Computed values

KNa2PbF8 (P2/m) by HSE06 -> calculated minimum direct band gap 4.45 eV, calculated band gap with SOC 4.43 eV
BaNi2P2 (Fddd) by r2SCAN -> hyperbolic bandwidth 0.00 eV, average interband ε₂ between 800 and 2500 nm 35